DFT results

When tungsten incorporated on the silicon sublattice (W<sub>Si</sub>) in zinc-blende SiC (3C polytype, charge 0, spin 1, about Td symmetry, nucleus: Si with 4 C at 1.89 Å, 4.36 Å from the atom with the most spin, mean of 6 alike) is calculated with DD-PBE0 on HSE06 geometries (remark: the isotropic part lacks core polarization), the ²⁹Si a<sub>iso</sub> is -1.20 MHz and the axial spin-dipolar term b of the ²⁹Si A-tensor (A∥ = a<sub>iso</sub> + 2b) is -0.17 MHz.
We ran DD-PBE0 on HSE06 geometries on the tellurium–aluminum complex (Te<sub>Si</sub>–Al<sub>Si</sub>) in Si (charge 0, spin 1/2, about C3v symmetry, nucleus: Si with 4 Si at 2.35 to 2.36 Å, 3.64 Å from the atom with the most spin, mean of 6 alike) (remark: the cell is far too small for this state; the isotropic part lacks core polarization) and found that its ²⁹Si a<sub>iso</sub> is -10.3 MHz and its axial spin-dipolar term b of the ²⁹Si A-tensor (A∥ = a<sub>iso</sub> + 2b) is -0.46 MHz.
When osmium incorporated on the silicon sublattice (Os<sub>Si</sub>) in beta-Si<sub>3</sub>N<sub>4</sub> (charge -1, spin 1/2, about Cs symmetry, nucleus: Si with 4 N at 1.68 to 1.76 Å, 2.97 Å from the atom with the most spin, mean of 2 alike) is calculated with DD-PBE0 on HSE06 geometries (remark: the isotropic part lacks core polarization), the ²⁹Si a<sub>iso</sub> is -24.1 MHz and the axial spin-dipolar term b of the ²⁹Si A-tensor (A∥ = a<sub>iso</sub> + 2b) is -1.27 MHz.